DFT results

Q: What does HSE06 give for substitutional magnesium (Mg_Ga) near the interface in an amorphous Al2O3-on-InGaZnO4 stack, both layers amorphous (5-coordinated site (all O) in amorphous InGaZnO4, 0.2 Å away from interface 2) (remark: one site in one model; a metastable level; this method missed its lab check; includes rebonding)?
A: The ε_vert(0→-1) − E_VBM(a-InGaZnO4) is 3.32 eV, the reorganization energy in the final charge state, q = 0 → -1 is 1.71 eV and the configuration-coordinate difference ΔQ between the 0 and -1 charge states is 7.8 amu^½ Å.

Task: estimate the HSE06 result for interstitial Zn near the a-SiO2/a-InGaZnO4 interface in structure model 2 (depth of 0.7 Å in amorphous SiO2 from interface 1, 4 O neighbor(s) in charge state +2, 4 O neighbor(s) in charge state 0) (remark: one site in one model; a metastable level; includes a wider rearrangement of the stack; this method missed its lab check; includes rebonding).
Answer: ε_vert(+1→0) − E_VBM(a-InGaZnO4) 3.25 eV, reorganization energy in the final charge state, q = +1 → 0 1.22 eV, ε_vert(0→+1) − E_VBM(a-InGaZnO4) 0.67 eV, reorganization energy in the final charge state, q = 0 → +1 1.35 eV and configuration-coordinate difference ΔQ between the +1 and 0 charge states 15.6 amu^½ Å

Task: estimate the HSE06 result for O_i near the a-HfO2/a-InGaZnO4 interface (site 1.1 Å deep on the a-InGaZnO4 side of interface 1, coordination 1 Hf + 1 O + 1 Zn for q = +2, 2 In + 1 Zn for q = -2) (remark: one site in one model; a metastable level; includes a wider rearrangement of the stack; the defect moves or rebonds away from this site; this method missed its lab check; includes rebonding).
Answer: ε_vert(+1→0) − E_VBM(a-InGaZnO4) 2.94 eV, reorganization energy in the final charge state, q = +1 → 0 1.78 eV and configuration-coordinate difference ΔQ between the +1 and 0 charge states 23.0 amu^½ Å